Simulation summary

At the DFT (PBEsol) level, selenium at the antimony position (Se_Sb) (site 3 of 6) in ordered In0.5Al0.5Sb (P3m1, no. 156) (1 in every 18 substituted) (remark: doubtful) shows a substitution energy of -0.29 eV. According to DFT (PBE), nitrogen at the oxygen position (N_O) (next to 3 Ni) in Ni3Zn2O8 (P63mc, no. 186) (1 in every 16 substituted) has a net μ_spin per cell of 0.998 μ_B and a maximum local spin moment of 0.149 μ_B. At the PET-OMat-S+D3(BJ) (machine-learned potential) level, copper tantalum telluride (P-43m, no. 215) shows a cell volume per atom of 24.6 Å³/atom. At the SevenNet-0+D3(BJ) (machine-learned potential) level, tantalum at the titanium position (Ta_Ti) in TiSnS2Se2 (P3m1, no. 156) (1 in every 4 substituted) shows a substitution energy of 0.77 eV. According to WC, ZrTi4N5 (R-3m) has a mean density of states in a window of roughly ±0.4 eV centred on EF of 0.382 states/eV per atom. According to DFT-LDA, Ge substituting for Sb in In3P2Sb (P3m1) (under +2% of biaxial strain in the (0001) plane ({111} on the underlying cubic axes), 1 in 4) (remark: doubtful: it includes the strain energy of another functional's geometry) has a substitution energy of 0.72 eV. According to DFT (PBEsol), Mg4SnSiO8 (F-43m, no. 216) has a relative permittivity εr (electronic contribution, averaged over directions) of 3.449, a directionally averaged long-wavelength refractive index of 1.857 and a birefringence (ne − no) of 0.000. According to DFT (r2SCAN), a neutral oxygen vacancy (V_O) (2-fold site) in bismuth antimonate (Cmmm, no. 65) (24-atom cell, μi = μi(pure element)) has an E_f of 2.78 eV. According to HSE06@PBE, a sheet of BiSbTe3 (R3m) (3 layers) (remark: doubtful) has an ionization energy of 4.86 eV. At the DFT (PBEsol) level, LiMgAs(100) surface (P4/nmm, no. 129) (film 5.9 angstroms in thickness) shows a workfunction of 3.84 eV. According to DFT (PBE), niobium monophosphide(110) surface (I41md, no. 109) (film 8.2 angstroms in thickness) has a workfunction of 4.06 eV. At the RPBE level, chalcopyrite copper indium ditelluride(110) surface (film 4.4 angstroms in thickness) shows a surface energy of 0.19 J m-2. At the DFT (r2SCAN) level, a slab cut parallel to the (11-20) plane of PtCu (roughly 10 Å in thickness, corresponding to a {110} face of the cubic parent) shows a workfunction of 4.85 eV. At the PET-OMat-S (machine-learned potential) level, fluorite-type AuGa2(110) surface (film 6.6 angstroms in thickness) shows a surface energy of 0.62 J m-2. At the DFT (PBEsol) level, phosphorus at the oxygen position (P_O) (site 4 of 4) in Y2TaNbO8 (C2, no. 5) (1 in every 16 substituted) shows a net μ_spin per cell of 1 μ_B and a maximum local spin moment of 0.337 μ_B. According to DFT (PBEsol), a neutral carbon vacancy (V_C) in Ti2CN (P-1, no. 2) (32-atom cell, μi = μi(pure element)) has an E_f of 0.69 eV.